First-principles data

| formula | system | theory | bond length averaged over the stretching bonds [Å] |
|---|---|---|---|
| α-cristobalite SiO2(101) with a single-silanol density of 4.9 nm⁻² | band of the Si-O stretch of OH bonded to Hf and Si (one mode per cell) at the reacting site before the step O-HfBr3* + NH3 → O-HfBr2(NH2)* + HBr (earlier: HfBr4 binds at O-H and loses Br as HBr), cell area 1.6 nm² | rev-vdW-DF2 | 1.689 |